First-principles data

crystal  system  functional  remark  result
chd* → cyclo[CH2CHCHCHCHCH]* + H* on Mo(110) with 2.9 (CH3)3CN nm⁻² preadsorbed  1.75 nm² cell, chd: 1,3-cyclohexadiene  optB88-vdW//rev-vdW-DF2  the same calculation in rev-vdW-DF2 missed its lab check on clean surfaces' barriers; any barrier to entering the layer is left out  energy of the transition state relative to the gas-phase reactant -0.85 eV
α-cristobalite SiO2 (101) with silanol number αOH = 4.9 nm⁻² (single silanols)  C atom (in C5O5W; bonded to O and W; C-O 1.14 Å, C-W 2.05 Å; one of 4 alike) of the adsorbed product of the step W(CO)6 → W(CO)5* + CO, coverage 0.61 × 10¹⁴ cm⁻²  r2SCAN ΔSCF on r2SCAN+rVV10 geometries  its lab check passed, but had no case like this; the product may have lower forms  core-level C 1s binding energy (from the vacuum level of the adsorbate-free surface, calibrated to one measured line) 292.37 eV